DFT results

| Formula | Space group | Method | Result |
|---|---|---|---|
| Ca3Ni4Si2 | No. 12 | DFT-r2SCAN | first-neighbor distance r(Ni–Si) 2.30 Å; first-neighbor distance r(Ca–Ni) 2.90 Å |
| Fr2AgCmBr6 | No. 225 | r2SCAN+rVV10 | band center ε_4p − E_VBM of occupied Br states -2.03 eV |
| AgIrF5 | No. 15 | DFT-r2SCAN | mean atoms-in-molecules (AIM) charge on Ag 0.89 e; mean atoms-in-molecules (AIM) charge on Ir 2.15 e; mean atoms-in-molecules (AIM) charge on F -0.61 e |
| Ni5Cu2Zn2 | No. 12 | DFT-r2SCAN | 44 component of the elastic stiffness tensor in Voigt notation 111 GPa; 55 component of the elastic stiffness tensor in Voigt notation 111 GPa; 66 component of the elastic stiffness tensor in Voigt notation 102 GPa; 15 component of the elastic stiffness tensor in Voigt notation -1.2 GPa; 25 component of the elastic stiffness tensor in Voigt notation -2.8 GPa; 35 component of the elastic stiffness tensor in Voigt notation -0.7 GPa |
| YNiSiN | P4/nmm | DFT-r2SCAN | perceptual lightness L* 59; CIELAB a* -3; b* coordinate in CIELAB colour space -5; CIELAB chroma C* 6 |
| Co2Pd6Cu | P-6m2 | DFT-r2SCAN | intraband plasma frequency 5.52 eV; root mean square (RMS) electron velocity on the Fermi surface 4.47 ×10⁵ m/s; figure of merit ρ_0λ 8.31 ×10⁻¹⁶ Ω m²; smallest intraband plasma frequency 2.50 eV; ω_p,max 6.52 eV; ρλ along the most favorable axis 5.93 ×10⁻¹⁶ Ω m² |
| Rb3Nd2TmTe6 | No. 12 | r2SCAN+rVV10 | electron band mass 0.51 m_e |
| Sr3Si5 | P-62m | DFT-r2SCAN | real permittivity ε′ at 633 nm 11; ε_2 at 633 nm 13 |
| LaCuSi3 | No. 107 | DFT-r2SCAN | interband part of Im ε(ω) at a photon energy of 0.5 eV 43; interband part of Im ε(ω) at a photon energy of 0.75 eV 42; interband part of Im ε(ω) at a photon energy of 1 eV 38; interband part of Im ε(ω) at a photon energy of 1.25 eV 36; interband part of Im ε(ω) at a photon energy of 1.5 eV 31; interband part of Im ε(ω) at a photon energy of 2 eV 30 |
| PdCu2AgAu | No. 12 | DFT-r2SCAN | first-neighbor distance r(Pd–Cu) 2.61 Å; first-neighbor distance r(Cu–Ag) 2.69 Å; first-neighbor distance r(Cu–Au) 2.70 Å |
| LaPd2Si2 | No. 139 | DFT-r2SCAN | worst-axis resistivity scaling figure of merit ρ_0 × λ 15.2 ×10⁻¹⁶ Ω m² |
| Ca2CdP2 | Cmc21 | DFT-r2SCAN | electron band mass 0.46 m_e |